DFT results

formula & space group & case & method & remark & peak thermoelectric power factor per relaxation time at 300 K [×10¹⁰ W/(m K² s)] & peak thermoelectric power factor per relaxation time at 600 K [×10¹⁰ W/(m K² s)] & peak thermoelectric power factor per relaxation time at 900 K [×10¹⁰ W/(m K² s)] \\
\hline
AlInCu2Se3S & P1, triclinic & electrons in the conduction band & r²SCAN + spin-orbit coupling & The undoped crystal's own electrons and holes change the coefficient by 10 μV/K or more up to 10¹⁸ per cm³ at 900 K, and the second set's often at heavier doping and lower temperature too. Those values hang on the gap, and on giving electrons and holes the same relaxation time. r2SCAN usually makes a gap too narrow. HSE06 gives these bands a gap of 1.55 eV & 1.4 & 3.8 & 7.6 \\
Ca3Ga2P4 & C2/c & electrons & HSE06 + spin-orbit coupling & - & 23 & 43 & 55 \\